DFT results

Task: estimate the r2SCAN result for a Ga atom (neighbours O at 1.88, 1.91, 1.95, 1.98 and 2.03 Å; nearest metal In at 3.05 Å; 2.95 Å from the defect) at interstitial H (charge +1; as a hydroxyl; nearest metals Ga at 2.4 Å, Ga at 2.5 Å, Ga at 2.9 Å, In at 3.0 Å and Ga at 3.1 Å) in amorphous InGaO_x (In/Ga = 1/5) (remark: not checked against measurements; a learned potential made the glass; includes a lasting rearrangement of the glass; without the cell's charged background, about 0.2 eV higher per unit of positive charge; with the core hole its sign may differ).
Answer: ΔEB(Ga 1s, initial state) with respect to the pristine-film Ga average -0.27 eV and initial-state gallium 1s core-electron binding energy minus that of the same atom without the defect -0.30 eV

Task: estimate the r2SCAN result for a Ga atom (bonded to 5 O; 3.48 Å from the defect) at an O vacancy with one H 2.3 Å away (charge -1; as H on metal; the missing O was bonded to 2 In and 2 Ga; the metals nearest to the vacant site are In at 1.8 Å, Ga at 2.2 Å, In at 2.4 Å, Ga at 2.4 Å and In at 2.8 Å) in amorphous In-Ga-Zn oxide (In:Ga:Zn = 3:2:1) (remark: not checked against measurements; a learned potential made the glass; metals trap two of the electrons, and in HSE06 such forms are almost never as stable as charge +1; without the cell's charged background, about 0.2 eV higher per unit of positive charge; with the core hole its sign may differ).
Answer: ΔEB(Ga 1s, initial state) with respect to the pristine-film Ga average -0.09 eV and initial-state gallium 1s core-electron binding energy minus that of the same atom without the defect 0.08 eV

Q: What does r2SCAN give for a Ga atom (bonded to 4 O; 3.30 Å from the defect) at an O vacancy (charge 0; the missing O was bonded to 1 In, 1 Ga and 1 Zn; nearest metals Zn at 1.5 Å, In at 1.6 Å, Ga at 2.6 Å, Ga at 3.3 Å and In at 3.7 Å) in amorphous InGaZnO4 (cooled at 3 K/ps) (remark: not checked against measurements; a learned potential made the glass; with the core hole its sign may differ)?
A: The ΔEB(Ga 1s, initial state) with respect to the pristine-film Ga average is 0.01 eV and the initial-state gallium 1s core-electron binding energy minus that of the same atom without the defect is -0.14 eV.

Task: estimate the r2SCAN result for a Ga atom (bonded to 4 O; 3.81 Å from the defect) at interstitial H (charge -1; as H on metal; nearest metals Zn at 1.7 Å, Ga at 1.7 Å, Zn at 2.8 Å, Ga at 3.1 Å and Ga at 3.1 Å) in amorphous GaZnO_x (Ga/Zn = 5/1) (remark: not checked against measurements; a learned potential made the glass; usually not the lowest form at this charge; without the cell's charged background, about 0.2 eV higher per unit of positive charge; with the core hole its sign may differ).
Answer: ΔEB(Ga 1s, initial state) with respect to the pristine-film Ga average -0.01 eV and initial-state gallium 1s core-electron binding energy minus that of the same atom without the defect 0.00 eV

Task: estimate the r2SCAN result for a Ga atom (bonded to 4 O; 3.59 Å from the defect) at interstitial H (charge -1; as a hydroxyl; nearest metals In at 2.7 Å, Zn at 2.7 Å, Zn at 2.7 Å, Ga at 2.9 Å and Zn at 3.0 Å) in amorphous In-Ga-Zn-O (In:Ga:Zn = 2:1:2) (remark: not checked against measurements; a learned potential made the glass; metals trap two of the electrons, and in HSE06 such forms are almost never as stable as charge +1; includes a lasting rearrangement of the glass; without the cell's charged background, about 0.2 eV higher per unit of positive charge; with the core hole its sign may differ).
Answer: ΔEB(Ga 1s, initial state) with respect to the pristine-film Ga average -0.01 eV and initial-state gallium 1s core-electron binding energy minus that of the same atom without the defect 0.01 eV

Q: What does r2SCAN give for a Ga atom (bonded to 4 O; 3.65 Å from the defect) at interstitial H (charge -1; as H on metal; nearest metals In at 1.9 Å, In at 2.0 Å, Ga at 3.0 Å, Ga at 3.2 Å and In at 3.4 Å) in amorphous In-Ga-Zn oxide (In:Ga:Zn = 2:3:1) (remark: not checked against measurements; a learned potential made the glass; the structure isn't a minimum in HSE06; usually not the lowest form at this charge; without the cell's charged background, about 0.2 eV higher per unit of positive charge; with the core hole its sign may differ)?
A: The ΔEB(Ga 1s, initial state) with respect to the pristine-film Ga average is -0.48 eV and the initial-state gallium 1s core-electron binding energy minus that of the same atom without the defect is -0.28 eV.

Q: What does r2SCAN give for a Ga atom (bonded to 5 O; 3.63 Å from the defect) at an O vacancy holding two H (charge +2; as one H on metal and a hydroxyl; the missing O was bonded to 3 In and 1 Zn; nearest metals In at 2.1 Å, In at 2.1 Å, Zn at 2.5 Å, In at 2.6 Å and Zn at 3.2 Å) in amorphous In-Ga-Zn-O (In:Ga:Zn = 2:1:3) (remark: not checked against measurements; a learned potential made the glass; without the cell's charged background, about 0.2 eV higher per unit of positive charge; with the core hole its sign may differ)?
A: The ΔEB(Ga 1s, initial state) with respect to the pristine-film Ga average is 0.10 eV and the initial-state gallium 1s core-electron binding energy minus that of the same atom without the defect is 0.21 eV.

Q: What does r2SCAN give for a Ga atom (bonded to 4 O; 2.92 Å from the defect) at interstitial H (charge -1; as a hydroxyl; nearest metals Ga at 2.6 Å, In at 2.7 Å, In at 2.9 Å, In at 2.9 Å and Ga at 2.9 Å) in amorphous In-Ga oxide (In:Ga = 1:1) (remark: not checked against measurements; a learned potential made the glass; metals trap two of the electrons, and in HSE06 such forms are almost never as stable as charge +1; without the cell's charged background, about 0.2 eV higher per unit of positive charge; with the core hole its sign may differ)?
A: The ΔEB(Ga 1s, initial state) with respect to the pristine-film Ga average is 0.16 eV and the initial-state gallium 1s core-electron binding energy minus that of the same atom without the defect is 0.20 eV.

Q: What does r2SCAN give for a Ga atom (bonded to 4 O; 3.75 Å from the defect) at an O vacancy with one H 3.1 Å away (charge -1; as H on metal; the missing O was bonded to 2 Ga and 1 Zn; the metals nearest to the vacant site are In at 1.8 Å, Zn at 2.1 Å, Ga at 2.7 Å, In at 3.0 Å and Ga at 3.1 Å) in amorphous In-Ga-Zn-O (In:Ga:Zn = 1:1:2) (remark: not checked against measurements; a learned potential made the glass; it may ionize in a larger cell; metals trap two of the electrons, and in HSE06 such forms are almost never as stable as charge +1; without the cell's charged background, about 0.2 eV higher per unit of positive charge; with the core hole its sign may differ)?
A: The ΔEB(Ga 1s, initial state) with respect to the pristine-film Ga average is -0.13 eV and the initial-state gallium 1s core-electron binding energy minus that of the same atom without the defect is 0.08 eV.

Q: What does r2SCAN give for a Ga atom (bonded to 4 O; 3.94 Å from the defect) at an O vacancy (charge +2; the missing O was bonded to 3 In; nearest metals In at 2.3 Å, In at 2.6 Å, Ga at 2.9 Å, In at 3.3 Å and Ga at 3.4 Å) in amorphous InGaO_x (In/Ga = 2/1) (remark: not checked against measurements; a learned potential made the glass; without the cell's charged background, about 0.2 eV higher per unit of positive charge; with the core hole its sign may differ)?
A: The ΔEB(Ga 1s, initial state) with respect to the pristine-film Ga average is 0.14 eV and the initial-state gallium 1s core-electron binding energy minus that of the same atom without the defect is 0.04 eV.

Q: What does r2SCAN give for a Ga atom (bonded to 4 O and 1 H; to 5 O without the defect; 1.98 Å from the defect) at an O vacancy holding two H (charge 0; as two H on metals; the missing O was bonded to 3 Ga; nearest metals Ga at 1.7 Å, Ga at 2.1 Å, Ga at 2.9 Å, Ga at 3.2 Å and Ga at 3.5 Å) in amorphous Ga2O3 (remark: not checked against measurements; a learned potential made the glass; with the core hole its sign may differ)?
A: The ΔEB(Ga 1s, initial state) with respect to the pristine-film Ga average is 0.59 eV and the initial-state gallium 1s core-electron binding energy minus that of the same atom without the defect is 0.55 eV.